Q: What does r2SCAN with HSE06 band edges give for a vacancy on the Sr sublattice (V_{Sr}) in Sr2O(CN2) [R-3m] (at the allowed chemical potentials that minimize its formation energy)?
A: The formation energy with Fermi level at valence band top (charge +2) is 5.19 eV, the formation energy with Fermi level at valence band top (charge -1) is 6.13 eV and the formation energy with Fermi level at valence band top (charge -2) is 7.82 eV.

Task: estimate the r2SCAN+rVV10 result for the (11-20) facet of Ba4Cr2US9 [P321] (2 Ba termination above 2 Ba and 2 S, from the bulk band edges).
Answer: ionization potential 3.2 eV